DFT results

Crystal & Symmetry & System & Theory & Work function [eV] \\
\hline
(100)-oriented LaRuFeP2 surface & I-4m2 & 9.8 Å thick layer & DFT (PBEsol) & 4.27 \\